DFT results

At the DFT-r2SCAN level, a single Cl-for-O substitution in a low-density model of amorphous InGaZnO4 at 5.53 g/cm³ (at an O position whose bonds measured 1.81 and 1.90 Å to Ga and 2.14 Å to In before the defect was introduced) (remark: a learned potential made the glass; not checked against measurements; one site in one model) shows an incorporation energy of ½Cl2 into the O vacancy (initial charge 0, final charge +1, Fermi energy at the CBM, negative if exothermic) of -2.21 eV and an incorporation energy of ½Cl2 into the O vacancy (initial charge +2, final charge +1, Fermi energy at the CBM, negative if exothermic) of -1.51 eV.